Calculated properties

Q: What does r2SCAN+rVV10 give for hexagonal La$_{2}$O$_{3}$?
A: The incompressibility is 125 GPa.
Measurements on it find a bulk modulus of 113 GPa (A-type hexagonal).

Q: What does PBEsol give for SbSc$_{6}$Se$_{5}$ (space group C2/m)?
A: The incompressibility is 87 GPa.

Q: What does r2SCAN give for GaInS$_{4}$Zn (space group I$\bar{4}$)?
A: The incompressibility is 44 GPa.

Q: What does r2SCAN give for Mo$_{3}$Si$_{2}$V$_{3}$ (space group R32)?
A: The incompressibility is 240 GPa.

Task: estimate the r2SCAN result for CsCl-type AlGd.
Answer: incompressibility 63 GPa

Task: estimate the r2SCAN result for AlN$_{4}$Nb$_{3}$ (space group Pm$\bar{3}$m).
Answer: incompressibility 296 GPa

Task: estimate the r2SCAN result for IrMg$_{2}$Sn (space group P6$_{3}$/mmc).
Answer: incompressibility 103 GPa

Q: What does r2SCAN give for Ba$_{2}$La$_{2}$O$_{12}$W$_{2}$Zn (space group R$\bar{3}$)?
A: The incompressibility is 114 GPa.

Q: What does r2SCAN+U give for F$_{6}$InRh (space group R$\bar{3}$)?
A: The incompressibility is 40 GPa.

Q: What does r2SCAN give for GeO$_{5}$Sn$_{3}$ (space group P2$_{1}$)?
A: The incompressibility is 37 GPa.

Task: estimate the r2SCAN result for Cd$_{2}$O$_{7}$V$_{2}$ (space group C2/m).
Answer: incompressibility 95 GPa

Task: estimate the r2SCAN result for KGdS2 (space group R-3m).
Answer: incompressibility 46 GPa